Computed values

* the reaction Co(CH2CHCH2)(CO)3(g) + 1/6 (CH3)2NNH2(g) → Co(s) + 3/2 CH2CCH2(g) + 3/2 CO2(g) + 1/3 HCN(g): rev-vdW-DF2 (remark: this method missed its lab check, putting depositions too far uphill) ΔE$_{el}$ for the reaction 1.49 eV, thermodynamic driving force as ΔG of reaction at 200 °C, each gas at 1 bar -0.07 eV, thermodynamic driving force as ΔG of reaction at 300 °C, each gas at 1 bar -0.36 eV, thermodynamic driving force as ΔG of reaction at 400 °C, each gas at 1 bar -0.65 eV
* reaction 3 Hf(N(CH3)2)3Cp(g) + 4 NH3(g) → Hf3N4(s) + 3 CpH(g) + 9/2 C2H4(g) + 9 HCN(g) + 18 H2(g): optB88-vdW//rev-vdW-DF2 (remark: this method missed its lab check, putting depositions too far uphill) ΔE$_{el}$ for the reaction 20.77 eV, thermodynamic driving force as ΔG of reaction at 200 °C, each gas at 1 bar -1.80 eV, thermodynamic driving force as ΔG of reaction at 300 °C, each gas at 1 bar -5.50 eV, thermodynamic driving force as ΔG of reaction at 400 °C, each gas at 1 bar -9.22 eV
* reaction Zr(CH3O)(MeCp)2(CH3)(g) + 25/6 AlH3(N(CH3)3)(g) → ZrAl3(s) + 7/6 Al(MeCp)(g) + cyclo[C(CH2)CHCHCHCH](g) + 25/6 N(CH3)3(g) + CO(g) + 55/6 H2(g): rev-vdW-DF2 (remark: this method missed its lab check, putting depositions too far uphill) ΔE$_{el}$ for the reaction 5.94 eV, thermodynamic driving force as ΔG of reaction at 200 °C, each gas at 1 bar -1.87 eV, thermodynamic driving force as ΔG of reaction at 300 °C, each gas at 1 bar -3.29 eV, thermodynamic driving force as ΔG of reaction at 400 °C, each gas at 1 bar -4.72 eV
* reaction Cu(dmap)2(g) + 2 [Al(CH3)2Cl]2(g) → Cu(s) + 2 Al(dmap)(CH3)2(g) + 2 Al(CH3)Cl2(g) + 2 CH3(g), dmap: 1-dimethylamino-2-propoxide: optB88-vdW//rev-vdW-DF2 (remark: this method missed its lab check, putting depositions too far uphill) ΔE$_{el}$ for the reaction 1.73 eV, thermodynamic driving force as ΔG of reaction at 200 °C, each gas at 1 bar -0.72 eV, thermodynamic driving force as ΔG of reaction at 300 °C, each gas at 1 bar -1.17 eV, thermodynamic driving force as ΔG of reaction at 400 °C, each gas at 1 bar -1.62 eV